ordered InSb0.25P0.75 (P-43m, No. 215) | revPBE+D3(BJ) | formation energy per atom -0.05 eV atom⁻¹
LiCuSn2 (P-3m1) | DFT (PBE) | formation energy per atom -0.13 eV atom⁻¹
ordered Al0.5In0.5N (R-3m, No. 166) | rVV10 (remark: doubtful: it includes the strain energy of another functional's geometry) | formation energy per atom -0.34 eV atom⁻¹
cadmium diiodide (CdI2) (R3m, No. 160) | r2SCAN+rVV10 (remark: doubtful: it includes the strain energy of another functional's geometry) | formation energy per atom -0.96 eV atom⁻¹ [experiment: CdI2 (phase not stated): formation enthalpy = -48.4 kcal/mol (298 K)]
Ru3PtO8 (Cmmm) | DFT (PBEsol) | formation energy per atom -1.03 eV atom⁻¹
ordered MoS1.5Se0.5 (Cm, No. 8) | DFT (PBE) (remark: doubtful: it includes the strain energy of another functional's geometry) | formation energy per atom -0.83 eV atom⁻¹
HfTiSe4 (C2/m), sheet, 1 layer | r2SCAN+D3(BJ) | formation energy per atom -1.32 eV atom⁻¹
MnTiSe3 (R3m, No. 160), two-dimensional structure, 1 layer thick | rev-vdW-DF2 (remark: not the ground state) | formation energy per atom -0.67 eV atom⁻¹